Simulation summary

We ran optB88-vdW on Ga2In2S3Se in R3m (biaxial ε∥ = +2%, (0001) plane) and found that its volume is 26.3 Å³ per atom.
We ran r2SCANh on RuMn2C6N6 in P-31m (remark: not the ground state) and found that its net magnetic moment is 0.67 μB per atom.
When ZrMnCu2O4 in Amm2 is calculated with HSE06 hybrid DFT, the largest spin moment on one atom is 4.253 μB.
We ran DFT (PBEsol) on GaCoSc2 in P4/mmm and found that its volume is 16.5 Å³ per atom.
When Mg2BaO3 in Immm (biaxial ε∥ = -2.25%, (010) plane) is calculated with r2SCAN meta-GGA, the calculated smallest direct gap is 4.141 eV.
When ZnCd2MgS4 in P-42m is calculated with DFT-LDA, the calculated band gap is 1.50 eV.
When ordered ScTe0.5Se1.5 in P-4m2 (with the lattice vectors of Y2TeSe3) is calculated with HSE06 hybrid DFT, the density of states within about 0.2 eV of the Fermi level is 0.197 states/eV per atom.
We ran r2SCAN meta-GGA on AuAg3Li4S4 in C2/m and found that its formation energy is -0.84 eV per atom.
When Pd2Rb4SeS3 in Cm is calculated with DFT (PBEsol), the bulk modulus is 34 GPa.
We ran DFT (PBEsol) on K2HOCl in P2_1/m ([001] axis strained by +2%, remaining dimensions unchanged) and found that its static dielectric constant is 7.2.
We ran HISS on V2ScLuO8 in I-4m2 and found that its volume is 12.1 Å³ per atom.
When InCuCo2 in P4/mmm is calculated with r2SCAN meta-GGA, the calculated band gap is 0.00 eV.